formula & symmetry & functional & volume [A^3/atom] \\
\hline
Sc2CaSi2 & Pmmn, #59 & DFT-r2SCAN & 22.9 \\